First-principles data

## α-cristobalite SiO2(101) with a single-silanol density of 4.9 nm⁻², band of the O-H stretch of weakly hydrogen-bonded OH bonded to Si (the higher in wavenumber of 2 such; 2 modes per cell) at the reacting site before the step O-H* + Si(nPr)(OMe)3 → O-Si(OMe)3* + C3H8, computational cell 1.6 nm² in area
rev-vdW-DF2 results
remark: not checked against measurements
infrared intensity (per cell, field normal to the surface): 4.5 km/mol

## a-InGaZnO (In:Ga:Zn = 4:1:1), In atom (bonded to 5 O; 3.95 Å from the defect) at an O vacancy holding two H (charge +2; as one H on metal and a hydroxyl; the missing O was bonded to 3 In; nearest metals In at 2.1 Å, In at 2.1 Å, In at 2.2 Å, In at 3.0 Å and In at 3.5 Å)
HSE06 on r²SCAN geometries results
remark: such values missed their lab check, which had only other elements; a learned potential made the glass; the structure isn't a minimum in HSE06; the sign means little, as η is near 1
quadrupole coupling C_Q of ¹¹⁵In: 184 MHz

## elementary step CH4* → CH3* + H* on the CH3-precovered (7.8 per nm²) Si-terminated NbSi2(10-12) surface, slab area 1.53 × 10⁻¹⁴ cm² per cell
harmonic transition-state theory on RPBE//rev-vdW-DF2 results
remark: the surface itself rearranges; may include a further rebuilding of the surface
log10 of the forward rate constant in s⁻¹ (200 °C): -5.8
log10 of the forward rate constant in s⁻¹ (300 °C): -3.1
log10 of the forward rate constant in s⁻¹ (400 °C): -1.2
log10 of the reaction probability per collision from the gas (300 °C, if the layer doesn't block it): -16.9

## BaSnO3 (space group Pm-3m), (100) surface, cubic perovskite structure, 16.5 Å slab, relaxed in the 1×1 cell, cut between atomic planes 2.07 Å apart, with Ba and O outermost on one side and Sn and O on the other
r2SCAN meta-GGA results
remark: may depend on the slab's thickness; may be a surface state
depth of the highest filled level below the vacuum level (on the side cut with Ba and O outermost): 3.72 eV
depth of the highest filled level below the vacuum level (on the side cut with Sn and O outermost): 5.68 eV

## gaseous Bi(OMe), name: methoxobismuth
binary-encounter-Bethe (BEB) theory on G0W0 levels//ωB97X-D3(BJ) results
remark: this method missed its lab check
peak total electron-impact ionization cross section: 10.0 Å²

## t-phase Hf0.5Zr0.5O2 (P42/nmc) with 3.12% Ba (cation-site basis) and 1.56% compensating O vacancies (O-site basis), film constrained in plane to the (001) net of the polar phase, biaxially strained by +2%, own lowest-energy orientation, alloy modeled by one Zr16Hf15BaO63 SQS
r²SCAN+rVV10 results
remark: this method missed its lab check; the tetragonal cell is distorted, and is tetragonal only on average
energy relative to the polar Pca21 film: 57.8 meV per formula unit

## H2O2 + SiH2(OH)(SiH3) reaction yielding H2O + SiH(OH)2(SiH3) in water, non-ionized species at 1 mol·L⁻¹ in pure water, solvent not modeled explicitly
LC-ωPBE-D3(BJ)/SMD//B3LYP-D4 results
remark: checked against only a few measurements
Gibbs energy of reaction at 25 °C: -436.2 kJ/mol

## reaction MoO2(acac)2(g) + 7 CH3OH(g) → Mo(s) + 13/2 CO2(g) + 21/2 CH4(g), acac: acetylacetonate
CCSD(T) with measured sublimation enthalpies results
reaction enthalpy at 298 K: -7.25 eV